[PBE] YRu3SnSi (space group P-6m2, #187): lowest ω_opt(Γ) (< 0 if imaginary) = -97.25 cm^-1